{"formula": "PdPb2Sn2", "sg": "P2/c", "xc": "PET-MAD-S 1.6 (machine-learned potential)", "lowest optical phonon at the zone centre (negative if imaginary) [cm⁻¹]": 28.76}
{"formula": "RuNiGe2", "sg": "P21", "xc": "PET-OMat-S (machine-learned potential)", "lowest optical phonon at the zone centre (negative if imaginary) [cm⁻¹]": 104.1}